Relaxed structures from a DFT study of these cases:
- bis(cyclopentadienyl)nickel adsorbed on a full inhibitor layer of aniline (bound by aniline → C6H6N* + ½ H2; 4.5 per nm²) on bare TiN(100)
- the reaction [C6H6N]* + NiCp2 → C5H5* + [C6H6N]Ni(C5H5) (NiCp2 = bis(cyclopentadienyl)nickel) at a full inhibitor layer of aniline (bound by aniline → C6H6N* + ½ H2; 4.5 per nm²) on bare TiN(100)
- the reaction NiCp2 → Ni(C5H5)* + C5H5* (NiCp2 = bis(cyclopentadienyl)nickel) at a full inhibitor layer of aniline (bound by aniline → C6H6N* + ½ H2; 4.5 per nm²) on bare TiN(100)
- bis(cyclopentadienyl)nickel adsorbed on a full inhibitor layer of aniline (bound by aniline → C6H6N* + ½ H2; 4.5 per nm²), less one molecule per cell, on bare TiN(100)
- the reaction [C6H5N]H* + NiCp2 → [C6H5N]Ni(C5H5)* + CpH (NiCp2 = bis(cyclopentadienyl)nickel) at a full inhibitor layer of aniline (bound by aniline → C6H6N* + ½ H2; 4.5 per nm²), less one molecule per cell, on bare TiN(100)
- the reaction NiCp2 → Ni(C5H5)* + C5H5* (NiCp2 = bis(cyclopentadienyl)nickel) at a full inhibitor layer of aniline (bound by aniline → C6H6N* + ½ H2; 4.5 per nm²), less one molecule per cell, on bare TiN(100)

They can include metastable forms and reference structures, such as a clean host or a free molecule. Learned potentials proposed many of the starting structures, and made any amorphous part.

A slab (C52H52N87NiTi80, net moment 2 μB), relaxed in r2SCAN+rVV10 with the first 80 atoms held:
272
Lattice="13.3585 0 0 0 13.3585 0 0 0 30" pbc="T T F"
N 0 0 6
N 6.679 0 6
Ti 4.676 0.668 6
Ti 11.355 0.668 6
N 2.672 1.336 6
N 9.351 1.336 6
Ti 0.668 2.004 6
Ti 7.347 2.004 6
N 5.343 2.672 6
N 12.023 2.672 6
Ti 3.34 3.34 6
Ti 10.019 3.34 6
N 1.336 4.008 6
N 8.015 4.008 6
Ti 6.011 4.676 6
Ti 12.691 4.676 6
N 4.008 5.343 6
N 10.687 5.343 6
Ti 2.004 6.011 6
Ti 8.683 6.011 6
N 0 6.679 6
N 6.679 6.679 6
Ti 4.676 7.347 6
Ti 11.355 7.347 6
N 2.672 8.015 6
N 9.351 8.015 6
Ti 0.668 8.683 6
Ti 7.347 8.683 6
N 5.343 9.351 6
N 12.023 9.351 6
Ti 3.34 10.019 6
Ti 10.019 10.019 6
N 1.336 10.687 6
N 8.015 10.687 6
Ti 6.011 11.355 6
Ti 12.691 11.355 6
N 4.008 12.023 6
N 10.687 12.023 6
Ti 2.004 12.691 6
Ti 8.683 12.691 6
Ti 0 0 8.112
Ti 6.679 0 8.112
N 4.676 0.668 8.112
N 11.355 0.668 8.112
Ti 2.672 1.336 8.112
Ti 9.351 1.336 8.112
N 0.668 2.004 8.112
N 7.347 2.004 8.112
Ti 5.343 2.672 8.112
Ti 12.023 2.672 8.112
N 3.34 3.34 8.112
N 10.019 3.34 8.112
Ti 1.336 4.008 8.112
Ti 8.015 4.008 8.112
N 6.011 4.676 8.112
N 12.691 4.676 8.112
Ti 4.008 5.343 8.112
Ti 10.687 5.343 8.112
N 2.004 6.011 8.112
N 8.683 6.011 8.112
Ti 0 6.679 8.112
Ti 6.679 6.679 8.112
N 4.676 7.347 8.112
N 11.355 7.347 8.112
Ti 2.672 8.015 8.112
Ti 9.351 8.015 8.112
N 0.668 8.683 8.112
N 7.347 8.683 8.112
Ti 5.343 9.351 8.112
Ti 12.023 9.351 8.112
N 3.34 10.019 8.112
N 10.019 10.019 8.112
Ti 1.336 10.687 8.112
Ti 8.015 10.687 8.112
N 6.011 11.355 8.112
N 12.691 11.355 8.112
Ti 4.008 12.023 8.112
Ti 10.687 12.023 8.112
N 2.004 12.691 8.112
N 8.683 12.691 8.112
N 13.355 0.007 10.242
Ti 4.685 0.657 10.23
Ti 11.342 0.666 10.233
N 2.678 1.332 10.249
N 9.351 1.331 10.238
Ti 0.689 2.026 10.215
Ti 7.359 1.989 10.235
N 5.343 2.678 10.242
N 12.019 2.679 10.239
Ti 3.315 3.345 10.231
Ti 9.987 3.357 10.224
Ti 6.055 4.692 10.231
Ti 12.725 4.688 10.221
N 4.009 5.344 10.248
N 10.688 5.344 10.243
Ti 1.967 6.012 10.23
Ti 8.647 6.006 10.222
Ti 4.701 7.337 10.227
Ti 11.386 7.332 10.221
N 2.681 8.009 10.247
N 9.359 8.01 10.237
Ti 0.677 8.677 10.224
Ti 7.347 8.677 10.233
N 5.338 9.359 10.241
N 12.016 9.353 10.237
Ti 3.307 10.031 10.235
Ti 9.982 10.039 10.219
Ti 12.73 11.34 10.216
Ti 6.055 11.366 10.235
N 10.687 12.023 10.243
Ti 1.995 12.685 10.227
Ti 8.644 12.687 10.221
N 6.672 0.005 10.26
N 1.339 4.013 10.257
N 8.016 4 10.258
N 0.001 6.684 10.256
N 6.68 6.685 10.262
N 1.338 10.684 10.254
N 8.015 10.682 10.254
N 4.014 12.02 10.25
Ti 5.352 2.66 12.222
Ti 12.04 2.661 12.219
Ti 10.693 5.337 12.249
Ti 4.011 5.352 12.238
Ti 9.351 8.023 12.214
Ti 5.36 9.343 12.225
Ti 12.036 9.359 12.224
Ti 3.987 12.03 12.25
Ti 10.689 12.03 12.228
Ti 13.352 13.351 12.233
N 4.646 0.67 12.333
Ti 9.349 1.331 12.261
Ti 2.648 1.352 12.289
N 0.655 1.994 12.294
N 7.343 1.987 12.313
N 3.362 3.348 12.346
N 10.039 3.345 12.313
N 6.017 4.678 12.347
N 12.672 4.675 12.322
N 8.705 6.016 12.328
N 4.66 7.352 12.343
N 11.343 7.366 12.321
Ti 2.66 8.021 12.254
N 0.668 8.674 12.3
N 7.357 8.681 12.334
N 10.034 10.018 12.338
N 6.012 11.353 12.342
N 1.999 12.694 12.341
N 8.694 12.699 12.32
N 11.361 0.669 12.383
N 2.015 6.02 12.356
N 3.351 10.026 12.351
N 12.675 11.366 12.351
Ti 1.367 4.028 12.483
Ti 8.038 3.997 12.501
Ti 6.669 6.67 12.527
Ti 13.324 6.689 12.513
Ti 1.34 10.683 12.5
Ti 6.653 13.343 12.519
Ti 8.057 10.678 12.554
H 10.038 2.027 14.161
H 10.573 6.328 14.284
H 3.207 8.841 14.357
N 6.51 0.113 14.502
N 1.238 3.833 14.475
N 8.034 3.8 14.478
H 4.924 4.8 14.476
N 13.247 6.666 14.494
N 6.694 6.818 14.518
N 1.14 10.532 14.475
N 8.116 10.776 14.504
H 3.185 2.026 14.576
H 10.014 8.863 14.658
H 5.311 11.076 14.664
H 7.574 11.61 14.742
H 7.011 0.942 14.815
H 0.516 4.457 14.826
H 7.318 7.56 14.831
H 0.435 11.166 14.84
H 7.41 4.465 14.928
H 0.785 6.904 14.916
C 2.223 1.676 14.958
C 9.412 1.872 15.037
C 1.165 2.61 15.081
C 11.022 5.937 15.195
C 2.562 8.711 15.226
C 8.466 2.867 15.376
C 12.391 6.17 15.443
C 1.5 9.621 15.424
H 2.948 13.069 15.412
C 2.119 0.4 15.501
C 5.162 5.174 15.467
C 5.1 11.74 15.497
C 5.678 13.027 15.51
H 10.477 0.11 15.614
C 6.105 6.217 15.603
C 9.683 9.263 15.614
C 8.7 10.272 15.642
C 0.013 2.201 15.786
C 9.763 0.864 15.928
H 12.553 2.906 15.911
H 9.121 5.38 15.974
H 3.79 7.164 16.049
C 0.971 0.012 16.181
C 10.176 5.47 16.191
C 2.953 7.826 16.225
C 13.287 0.928 16.326
H 3.83 3.799 16.424
C 5.425 0.475 16.638
C 4.565 4.583 16.572
H 3.991 10.26 16.573
C 4.384 11.268 16.592
H 0.921 12.391 16.641
H 5.828 1.48 16.657
C 7.987 2.853 16.706
C 12.857 5.868 16.741
H 11.058 8.06 16.729
C 0.831 9.558 16.668
C 10.287 8.819 16.783
H 13.337 10.21 16.836
H 12.393 0.65 16.872
C 6.431 6.616 16.919
C 8.332 10.783 16.906
H 7.291 3.628 17.018
H 0.544 6.05 16.961
H 7.567 11.552 16.954
H 7.157 7.413 17.059
C 9.233 0.838 17.21
C 10.66 5.165 17.456
C 2.307 7.812 17.454
C 8.372 1.867 17.595
H 1.235 4.033 17.593
C 12.013 5.372 17.718
C 1.239 8.686 17.66
C 4.188 12.063 17.713
C 4.708 13.355 17.719
H 9.502 0.051 17.903
C 4.895 4.994 17.859
H 2.427 1.684 18.019
C 5.835 6.014 18.015
C 9.918 9.342 18.017
C 8.929 10.323 18.066
H 9.992 4.79 18.222
H 2.63 7.127 18.228
H 11.52 2.36 18.49
C 1.687 3.723 18.521
H 4.557 0.644 18.575
H 7.975 1.884 18.604
H 0.704 8.676 18.604
H 3.636 11.681 18.564
C 2.327 2.477 18.745
H 4.423 4.534 18.718
H 12.419 5.137 18.695
H 10.39 8.985 18.924
H 6.107 6.349 19.01
H 8.622 10.74 19.019
H 12.834 0.114 19.205
C 11.929 2.14 19.465
C 1.737 4.47 19.729
C 12.615 0.956 19.844
H 1.333 5.459 19.884
C 2.777 2.452 20.093
Ni 0.605 2.645 20.057
H 3.285 1.634 20.581
C 11.881 2.996 20.598
H 11.424 3.974 20.636
C 2.412 3.683 20.702
C 12.994 1.082 21.207
C 12.541 2.344 21.673
H 2.599 3.964 21.726
H 0.182 0.351 21.783
H 12.679 2.74 22.667

A slab (C52H52N87NiTi80, net moment 1.9 μB), relaxed in r2SCAN+rVV10 with the first 80 atoms held:
272
Lattice="13.3585 0 0 0 13.3585 0 0 0 30" pbc="T T F"
N 0 0 6
N 6.679 0 6
Ti 4.676 0.668 6
Ti 11.355 0.668 6
N 2.672 1.336 6
N 9.351 1.336 6
Ti 0.668 2.004 6
Ti 7.347 2.004 6
N 5.343 2.672 6
N 12.023 2.672 6
Ti 3.34 3.34 6
Ti 10.019 3.34 6
N 1.336 4.008 6
N 8.015 4.008 6
Ti 6.011 4.676 6
Ti 12.691 4.676 6
N 4.008 5.343 6
N 10.687 5.343 6
Ti 2.004 6.011 6
Ti 8.683 6.011 6
N 0 6.679 6
N 6.679 6.679 6
Ti 4.676 7.347 6
Ti 11.355 7.347 6
N 2.672 8.015 6
N 9.351 8.015 6
Ti 0.668 8.683 6
Ti 7.347 8.683 6
N 5.343 9.351 6
N 12.023 9.351 6
Ti 3.34 10.019 6
Ti 10.019 10.019 6
N 1.336 10.687 6
N 8.015 10.687 6
Ti 6.011 11.355 6
Ti 12.691 11.355 6
N 4.008 12.023 6
N 10.687 12.023 6
Ti 2.004 12.691 6
Ti 8.683 12.691 6
Ti 0 0 8.112
Ti 6.679 0 8.112
N 4.676 0.668 8.112
N 11.355 0.668 8.112
Ti 2.672 1.336 8.112
Ti 9.351 1.336 8.112
N 0.668 2.004 8.112
N 7.347 2.004 8.112
Ti 5.343 2.672 8.112
Ti 12.023 2.672 8.112
N 3.34 3.34 8.112
N 10.019 3.34 8.112
Ti 1.336 4.008 8.112
Ti 8.015 4.008 8.112
N 6.011 4.676 8.112
N 12.691 4.676 8.112
Ti 4.008 5.343 8.112
Ti 10.687 5.343 8.112
N 2.004 6.011 8.112
N 8.683 6.011 8.112
Ti 0 6.679 8.112
Ti 6.679 6.679 8.112
N 4.676 7.347 8.112
N 11.355 7.347 8.112
Ti 2.672 8.015 8.112
Ti 9.351 8.015 8.112
N 0.668 8.683 8.112
N 7.347 8.683 8.112
Ti 5.343 9.351 8.112
Ti 12.023 9.351 8.112
N 3.34 10.019 8.112
N 10.019 10.019 8.112
Ti 1.336 10.687 8.112
Ti 8.015 10.687 8.112
N 6.011 11.355 8.112
N 12.691 11.355 8.112
Ti 4.008 12.023 8.112
Ti 10.687 12.023 8.112
N 2.004 12.691 8.112
N 8.683 12.691 8.112
N 13.357 0.003 10.225
Ti 4.698 0.665 10.231
Ti 11.342 0.655 10.227
N 9.347 1.334 10.24
Ti 0.688 2.037 10.206
N 12.012 2.673 10.232
Ti 3.306 3.347 10.228
Ti 9.981 3.359 10.226
N 1.339 4.01 10.246
Ti 6.052 4.686 10.244
Ti 12.731 4.671 10.216
N 10.685 5.343 10.235
Ti 1.96 5.996 10.232
Ti 8.636 6.003 10.218
Ti 4.695 7.338 10.223
Ti 11.387 7.331 10.224
N 2.677 8.004 10.246
N 9.361 8.011 10.24
Ti 0.677 8.678 10.233
Ti 7.349 8.685 10.222
N 12.02 9.345 10.237
N 5.339 9.363 10.244
Ti 3.309 10.031 10.227
Ti 9.994 10.047 10.219
Ti 12.726 11.328 10.218
Ti 6.053 11.374 10.242
N 4.017 12.023 10.247
N 10.688 12.023 10.236
Ti 1.999 12.682 10.22
Ti 8.647 12.685 10.224
N 6.677 0.007 10.269
N 2.681 1.331 10.25
Ti 7.349 1.997 10.251
N 5.338 2.681 10.258
N 8.011 4.001 10.263
N 4.007 5.343 10.253
N -0.001 6.679 10.259
N 6.674 6.687 10.267
N 1.339 10.681 10.253
N 8.017 10.686 10.257
Ti 9.352 1.344 12.234
Ti 12.022 2.655 12.215
Ti 3.992 5.35 12.237
Ti 10.681 5.354 12.222
Ti 2.657 8.028 12.238
Ti 9.367 8.011 12.222
Ti 12.043 9.334 12.228
Ti 5.349 9.355 12.225
Ti 3.989 12.037 12.241
Ti 10.692 12.041 12.247
Ti 13.352 13.34 12.194
N 4.653 0.673 12.341
Ti 2.664 1.343 12.286
N 0.648 1.98 12.268
Ti 5.348 2.664 12.252
N 3.349 3.343 12.321
N 10.029 3.335 12.347
N 12.678 4.65 12.32
N 8.695 6.026 12.31
N 11.354 7.345 12.318
N 4.648 7.353 12.337
N 0.67 8.668 12.344
N 7.364 8.704 12.284
N 10.045 10 12.305
N 12.688 11.356 12.343
N 1.998 12.7 12.32
N 8.706 12.694 12.325
N 11.358 0.667 12.368
N 7.344 2.009 12.357
N 5.992 4.697 12.381
N 2.006 6.018 12.367
Ti 13.342 6.627 12.438
N 3.352 10.019 12.356
N 6.017 11.354 12.383
Ti 8.036 4.023 12.542
Ti 6.655 6.7 12.501
Ti 1.355 10.681 12.505
Ti 8.075 10.675 12.521
Ti 6.656 13.331 12.578
Ti 1.327 3.99 12.658
H 10.936 11.109 14.134
H 1.108 0.967 14.41
N 6.649 0.136 14.549
H 9.139 1.756 14.549
H 13.045 1.973 14.532
N 1.44 3.684 14.473
N 8.07 4.184 14.516
N 6.765 7.19 14.457
H 7.316 8.045 14.495
H 3.027 8.676 14.484
N 8.281 10.629 14.513
N 1.317 10.754 14.496
H 10.632 5.677 14.566
N 13.236 6.469 14.608
H 11.217 3.979 14.687
H 5.209 11.227 14.73
H 7.117 1.004 14.803
H 7.707 5.099 14.771
H 0.701 11.498 14.806
C 1.997 1.317 14.911
H 0.709 7 14.884
C 2.261 2.705 14.998
H 7.382 10.518 14.982
H 11.453 1.441 15.057
C 10.524 11.43 15.086
H 5.439 5.02 15.215
C 10.842 6.565 15.156
C 12.141 7.088 15.241
C 12.294 2.099 15.313
C 11.838 3.519 15.436
C 9.202 11.07 15.426
C 9.016 2.206 15.533
C 2.644 8.957 15.463
C 8.45 3.486 15.63
H 3.745 4.091 15.641
C 1.814 10.09 15.585
C 2.701 0.394 15.685
C 3.457 3.052 15.663
C 6.296 6.92 15.718
C 5.534 11.641 15.682
H 12.422 12.177 15.71
H 2.421 12.706 15.655
C 6.284 12.833 15.695
Ni 0.313 4.694 15.8
H 8.832 6.609 15.865
C 9.809 7.063 15.934
C 5.598 5.738 16.014
C 11.42 11.913 16.031
C 12.314 8.214 16.056
H 13.292 8.675 16.109
C 4.158 2.132 16.416
H 3.703 7.386 16.442
H 9.858 0.519 16.514
C 3.727 0.808 16.502
H 2.562 5.527 16.535
C 9.439 1.504 16.643
C 3.059 8.244 16.575
H 7.083 8.734 16.563
C 12.796 1.784 16.682
C 11.911 3.904 16.76
C 6.555 7.811 16.78
C 10.035 8.103 16.827
H 4.586 10.102 16.818
C 8.871 11.18 16.796
C 8.316 4.018 16.932
C 11.293 8.685 16.866
C 1.483 10.494 16.897
C 5.171 11.009 16.862
H 7.166 0.932 17.006
H 13.29 0.862 16.951
H 5.041 2.445 16.965
H 0.859 11.372 17.029
C 6.628 13.355 16.96
H 7.88 5 17.06
H 7.878 10.885 17.115
H 4.203 0.109 17.166
H 11.418 4.758 17.202
H 0.416 6.952 17.213
C 1.825 5.231 17.266
C 5.209 5.459 17.317
C 11.06 12.038 17.364
C 12.533 2.813 17.511
H 4.687 4.54 17.537
H 9.241 8.455 17.471
H 11.49 9.516 17.529
C 0.686 5.997 17.624
C 9.773 11.643 17.733
C 9.309 2.047 17.915
C 2.68 8.631 17.856
C 8.737 3.309 18.045
C 1.902 9.774 18.004
C 6.156 7.526 18.072
C 5.545 11.527 18.1
H 11.757 12.425 18.098
C 6.274 12.715 18.133
H 2.801 3.523 18.339
C 2.046 4.296 18.323
C 5.481 6.341 18.356
H 12.751 2.856 18.564
H 2.987 8.046 18.712
H 9.645 1.491 18.782
H 9.462 11.711 18.77
C 0.242 5.544 18.904
H 6.368 8.239 18.862
H 8.622 3.758 19.026
H 1.608 10.108 18.992
H 5.248 11.026 19.013
H 6.559 13.158 19.081
C 1.088 4.519 19.325
H 12.741 5.929 19.437
H 5.162 6.11 19.364
H 0.989 3.944 20.235

A slab (C47H46N87NiTi80, net moment 1.9 μB), relaxed in r2SCAN+rVV10 with the first 80 atoms held:
261
Lattice="13.3585 0 0 0 13.3585 0 0 0 30" pbc="T T F"
N 0 0 6
N 6.679 0 6
Ti 4.676 0.668 6
Ti 11.355 0.668 6
N 2.672 1.336 6
N 9.351 1.336 6
Ti 0.668 2.004 6
Ti 7.347 2.004 6
N 5.343 2.672 6
N 12.023 2.672 6
Ti 3.34 3.34 6
Ti 10.019 3.34 6
N 1.336 4.008 6
N 8.015 4.008 6
Ti 6.011 4.676 6
Ti 12.691 4.676 6
N 4.008 5.343 6
N 10.687 5.343 6
Ti 2.004 6.011 6
Ti 8.683 6.011 6
N 0 6.679 6
N 6.679 6.679 6
Ti 4.676 7.347 6
Ti 11.355 7.347 6
N 2.672 8.015 6
N 9.351 8.015 6
Ti 0.668 8.683 6
Ti 7.347 8.683 6
N 5.343 9.351 6
N 12.023 9.351 6
Ti 3.34 10.019 6
Ti 10.019 10.019 6
N 1.336 10.687 6
N 8.015 10.687 6
Ti 6.011 11.355 6
Ti 12.691 11.355 6
N 4.008 12.023 6
N 10.687 12.023 6
Ti 2.004 12.691 6
Ti 8.683 12.691 6
Ti 0 0 8.112
Ti 6.679 0 8.112
N 4.676 0.668 8.112
N 11.355 0.668 8.112
Ti 2.672 1.336 8.112
Ti 9.351 1.336 8.112
N 0.668 2.004 8.112
N 7.347 2.004 8.112
Ti 5.343 2.672 8.112
Ti 12.023 2.672 8.112
N 3.34 3.34 8.112
N 10.019 3.34 8.112
Ti 1.336 4.008 8.112
Ti 8.015 4.008 8.112
N 6.011 4.676 8.112
N 12.691 4.676 8.112
Ti 4.008 5.343 8.112
Ti 10.687 5.343 8.112
N 2.004 6.011 8.112
N 8.683 6.011 8.112
Ti 0 6.679 8.112
Ti 6.679 6.679 8.112
N 4.676 7.347 8.112
N 11.355 7.347 8.112
Ti 2.672 8.015 8.112
Ti 9.351 8.015 8.112
N 0.668 8.683 8.112
N 7.347 8.683 8.112
Ti 5.343 9.351 8.112
Ti 12.023 9.351 8.112
N 3.34 10.019 8.112
N 10.019 10.019 8.112
Ti 1.336 10.687 8.112
Ti 8.015 10.687 8.112
N 6.011 11.355 8.112
N 12.691 11.355 8.112
Ti 4.008 12.023 8.112
Ti 10.687 12.023 8.112
N 2.004 12.691 8.112
N 8.683 12.691 8.112
N 0.001 0.008 10.247
Ti 4.692 0.658 10.227
Ti 11.35 0.653 10.237
N 9.354 1.334 10.238
Ti 0.688 2.034 10.213
Ti 7.353 1.987 10.229
N 5.34 2.678 10.243
N 12.013 2.675 10.238
Ti 3.309 3.348 10.225
Ti 9.986 3.371 10.234
N 1.336 4.01 10.246
Ti 6.056 4.687 10.239
Ti 12.72 4.681 10.214
N 4.008 5.342 10.244
N 10.685 5.347 10.245
Ti 1.964 5.994 10.225
Ti 8.645 6.003 10.221
N -0.001 6.687 10.25
Ti 4.694 7.335 10.219
Ti 11.377 7.327 10.226
N 2.676 8.005 10.24
N 9.357 8.012 10.245
Ti 0.677 8.689 10.232
Ti 7.346 8.676 10.228
N 12.019 9.348 10.24
N 5.337 9.359 10.242
Ti 3.309 10.032 10.225
Ti 9.994 10.046 10.223
Ti 12.726 11.341 10.225
Ti 6.05 11.369 10.238
N 4.014 12.022 10.248
N 10.69 12.023 10.242
Ti 1.991 12.681 10.235
Ti 8.653 12.678 10.219
N 6.678 0.001 10.261
N 2.679 1.331 10.254
N 8.014 4 10.259
N 6.675 6.683 10.262
N 1.338 10.685 10.26
N 8.014 10.68 10.256
Ti 0 0.001 12.243
Ti 9.356 1.33 12.232
Ti 5.358 2.656 12.223
Ti 12.022 2.668 12.218
Ti 3.989 5.345 12.23
Ti 2.661 8.031 12.232
Ti 9.348 8.016 12.231
Ti 5.349 9.342 12.221
Ti 12.041 9.332 12.23
Ti 3.992 12.036 12.244
N 4.658 0.671 12.336
Ti 2.67 1.36 12.282
N 0.656 1.994 12.282
N 7.35 1.987 12.304
N 3.353 3.347 12.327
N 10.028 3.341 12.349
N 12.671 4.672 12.3
Ti 10.684 5.371 12.274
N 8.689 6.02 12.318
N 4.645 7.349 12.322
N 11.351 7.363 12.304
N 0.673 8.677 12.349
N 7.348 8.682 12.319
N 3.356 10.016 12.343
N 10.03 9.995 12.305
N 12.686 11.358 12.349
Ti 10.692 12.039 12.259
N 8.708 12.69 12.319
N 11.362 0.675 12.389
N 6.004 4.678 12.366
N 2.01 6.009 12.358
Ti 0.013 6.638 12.409
N 6.011 11.352 12.369
N 2.002 12.707 12.358
Ti 8.037 3.989 12.516
Ti 6.654 6.676 12.501
Ti 1.354 10.679 12.525
Ti 8.047 10.679 12.51
Ti 6.668 13.347 12.539
Ti 1.314 4.006 12.612
H 10.773 10.956 14.118
H 9.891 1.99 14.391
H 3.026 8.589 14.427
N 6.71 0.229 14.506
N 1.192 3.71 14.463
N 7.977 3.892 14.495
N 6.599 6.979 14.491
N 1.379 10.717 14.516
N 8.151 10.672 14.504
H 5.074 4.782 14.636
H 11.123 5.025 14.581
N 13.353 6.49 14.559
H 7.262 1.049 14.749
H 7.153 7.8 14.726
H 5.194 11.378 14.671
H 3.623 2.715 14.779
H 7.275 4.539 14.844
C 10.983 6.059 14.922
H 0.686 7.185 14.852
H 0.985 11.588 14.863
C 1.502 2.466 14.964
H 7.243 10.581 14.955
C 2.837 2.037 15.093
C 12.11 6.894 15.055
C 10.418 11.327 15.073
H 12.817 1.907 15.339
H 8.898 5.808 15.302
C 0.494 1.594 15.436
C 9.536 2.243 15.386
C 9.751 6.455 15.427
C 2.596 8.803 15.403
C 9.072 11.091 15.42
C 8.577 3.26 15.554
C 5.247 5.275 15.588
C 6.029 6.453 15.618
C 1.777 9.939 15.567
C 5.44 11.833 15.626
C 6.239 12.997 15.648
C 11.958 8.113 15.721
H 12.397 11.754 15.684
C 3.152 0.884 15.807
Ni 0.524 4.888 15.807
H 12.827 8.75 15.857
H 4.187 0.63 15.968
C 11.371 11.675 16.016
C 9.625 7.659 16.11
C 0.824 0.461 16.16
H 10.815 0.798 16.292
H 3.631 7.173 16.308
C 10.741 8.467 16.281
C 2.156 0.1 16.363
C 10.106 1.596 16.471
C 3.003 8.035 16.484
H 8.681 7.943 16.551
H 0.027 13.245 16.616
H 4.18 3.791 16.698
H 4.348 10.375 16.749
C 4.764 4.703 16.757
C 4.957 11.27 16.8
C 8.742 11.258 16.785
C 6.513 0.209 16.909
C 8.257 3.618 16.884
C 6.212 7.06 16.882
H 6.722 8.016 16.933
H 10.667 9.372 16.865
C 1.378 10.237 16.891
H 2.42 12.589 16.949
H 7.126 1.103 16.955
H 7.537 4.411 17.053
H 0.714 11.077 17.057
H 7.724 11.068 17.105
C 11.026 11.845 17.349
H 12.435 2.919 17.49
H 11.513 5.429 17.488
C 13.043 3.807 17.57
C 12.55 5.14 17.565
H 1.76 3.007 17.681
C 1.093 3.857 17.683
C 1.477 5.224 17.725
C 0.299 6.014 17.672
H 0.263 7.091 17.668
C 9.694 11.634 17.715
C 9.765 1.95 17.77
H 2.486 5.594 17.788
C 2.637 8.381 17.779
C 8.844 2.978 17.962
C 5.02 5.281 17.996
C 5.734 6.477 18.041
C 1.813 9.487 17.968
C 5.236 11.851 18.034
H 11.767 12.115 18.092
C 6.011 13.01 18.072
H 10.21 1.437 18.613
H 2.971 7.788 18.621
H 9.395 11.75 18.751
H 4.653 4.819 18.904
H 4.846 11.413 18.944
H 6.236 0.124 19.022
H 8.572 3.284 18.966
H 5.91 6.969 18.991
H 1.493 9.762 18.967
